Calculated properties

Crystal, Symmetry, Case, Functional, Remark, Result
Mg2Zn2S3Se, P3m1, "(11-20) facet, d_slab = 9.9 Å", DFT (LDA), doubtful: it includes the strain energy of another functional's geometry, E_surf 0.59 J m-2
In2SeS, P3m1, "sheet, 3 layers", DFT (LDA), doubtful, ionization potential (IP) 6.00 eV